Computed values

At the rev-vdW-DF2 level, SiCl2I on a C54 TiSi2(131) surface terminated by both Si and Ti atoms (indexed with a < b < c) shows a minimum adsorbate–surface Si–Ti distance of 2.53 Å, a minimum adsorbate–surface Cl–Ti distance of 2.40 Å, a minimum adsorbate–surface I–Ti distance of 2.82 Å, a d_max(Cl-Si) within the adsorbate of 2.38 Å and an intramolecular Si–I bond length of the adsorbed species of 2.79 Å.